AcCuIn4 [Cmcm] by r2SCAN => elastic shear modulus 27 GPa, elastic modulus (E) 71 GPa
chalcopyrite CuBSe$_{2}$ [I-42d] by r2SCAN => energy of the next band above the CBM at the same k-point, relative to the CBM 0.57 eV, minimum splitting between the top two valence bands near the VBM 0.23 eV, m$_{h}$* along the lightest direction 0.44 mₑ, hole effective mass in the heaviest direction 0.67 mₑ, abs(E$_{v}$↑ − E$_{v}$↓) 0.00 eV, splitting between the top two valence bands at the VBM 0.28 eV